First-principles data

formula; space group; case; theory; remark; result; observed
fluorite-type SnO2; Fm-3m; -; DFT (PBE); doubtful: it includes the strain energy of another functional's geometry; E_form -1.3 eV/atom; SnO2 (tetragonal, P42/mnm): formation enthalpy = -577.6 kJ/mol (298.15 K)
cubic cesium silicofluoride; Fm-3m; uniaxially strained by -1% along [111]; PBE+D4; -; theoretical smallest direct gap 7.260 eV; -
rhombohedral Al2PAs; R3m; -; PET-OMat-S (machine-learned potential); -; lowest zone-center optical phonon frequency (negative if imaginary) 61.15 cm^-1; -
orthorhombic AlB7N8; Imm2; -; PBE+D3(BJ); -; atomic volume 9 Å3/atom; -
rhodium(IV) oxide; -; nanosheet; DFT (PBE); without LO-TO splitting; highest optical phonon frequency at Γ 528 cm^-1; -
Zr3Cl4F2; -; sheet, -1.5% uniaxial strain in its plane, at right angles to a shortest lattice vector; DFT (PBEsol); -; "hole effective mass mh* harmonically averaged over directions 0.499 mₑ; strain energy per atom 2.229 meV per atom; in-plane uniaxial stress (+ tensile, − compressive) -1.439 N/m"; -
rhombohedral TaCu; R-3m; -; DFT (r2SCAN); doubtful: it includes the strain energy of another functional's geometry; E_form 0.3 eV/atom; -
monoclinic InTl2GaSe4; P2/m; (001)-plane biaxial strain: +1%; DFT (PBEsol); -; "longest In–X distance (X = first-shell neighbor) 2.771 angstrom; strain component in the direction normal to (001) -0.754 %"; -
orthorhombic HfZr5Au2Ag; Fmm2; -; DFT (r2SCAN); -; atomic volume 21 Å3/atom; -
orthorhombic titanium orthosilicate; Pmmm; at 5 GPa; DFT (PBEsol); -; atomic volume 9 Å3/atom; -
cubic BaCuInH6; F-43m; -; PET-OMat-S (machine-learned potential); -; lowest zone-center optical phonon frequency (negative if imaginary) 122.1 cm^-1; -
cubic Ga3Li; Pm-3m; (111)-plane biaxial strain: -1.6%; DFT (LDA); without LO-TO splitting; highest optical phonon frequency at Γ 346 cm^-1; -